{"formula": "Sb(01-12)/1L-GaTe", "xc": "r²SCAN+rVV10", "rigid work of separation [J m⁻²]": 0.280, "equilibrium interlayer distance deq [Å]": 3.591, "contact work function [eV]": 4.295, "shift of the vacuum level caused by the 2D overlayer [eV]": -0.062}